Hf2ZrSi (space group Cmcm) / DFT-r2SCAN / 44 component of the elastic stiffness tensor in Voigt notation: 60.7 GPa / 55 component of the elastic stiffness tensor in Voigt notation: 95.2 GPa / 66 component of the elastic stiffness tensor in Voigt notation: 66.2 GPa
VRuBi (space group P4/nmm) / r2SCAN+rVV10 / average Bader charge of V: 0.77 e / average Bader charge of Ru: -0.92 e / average Bader charge of Bi: 0.14 e
ScRhIr2B (space group P4/mmm, tetragonal) / DFT-r2SCAN / unscreened free-electron (Drude) plasma energy: 3.82 eV / energy of the lowest plasmon mode: 14.49 eV / solar energy absorption of an opaque layer: 49 % / fraction of daylight transmitted by a 10-nm-thick film: 21 % / spectral extent of optical hyperbolicity: 0.00 eV / mean interband ε″ (800–2500 nm): 17
Sc2As (space group P-62m, hexagonal) / DFT-r2SCAN / ρλ along the worst axis: 71.5 ×10⁻¹⁶ Ω m² / spin polarization of the current: 78 %
Tl3U3NpS8 (space group R-3m, rhombohedral) / DFT-HSE06 / theoretical VBM–CBM gap: 0.00 eV
La4AuGeN (space group Cmcm, orthorhombic) / DFT-r2SCAN / reflectance at a wavelength of 450 nm: 43 % / reflectance at a wavelength of 550 nm: 43 % / reflectance at a wavelength of 633 nm: 47 % / reflectance at a wavelength of 650 nm: 48 %
La2Pt3InGa4 (space group P-4m2, tetragonal) / DFT-r2SCAN / La 5d orbital occupancy per atom: 2.0 / normalized first moment of the occupied La 5d projected density of states about EF: -2.50 eV / La 4f orbital occupancy per atom: 0.2 / normalized first moment of the occupied La 4f projected density of states about EF: -1.84 eV / Pt 5d orbital occupancy per atom: 8.9 / normalized first moment of the occupied Pt 5d projected density of states about EF: -3.43 eV
BaTaH7 (space group P2_1, monoclinic) / DFT-r2SCAN / r2SCAN-calculated gap in the absence of spin-orbit effects: 1.49 eV
rock salt strontia / DFT-r2SCAN / 11 component of the elastic stiffness tensor in Voigt notation: 184 GPa / 12 component of the elastic stiffness tensor in Voigt notation: 48.9 GPa / 44 component of the elastic stiffness tensor in Voigt notation: 55.4 GPa [measured: C11 160.1 GPa (rock salt, single crystal), C12 47 GPa, C44 56 GPa (NaCl type, single crystal, 298 K, adiabatic)]
Sr2PbBiP (space group P2_1/m, monoclinic) / DFT-HSE06 / theoretical VBM–CBM gap: 0.41 eV
LaAuZn2Si (space group Imm2) / DFT-r2SCAN / ΔEf: -0.60 eV/atom
Ag8TiS6 (space group Pna21) / DFT-r2SCAN / energy separation between the two highest valence bands: 0.00 eV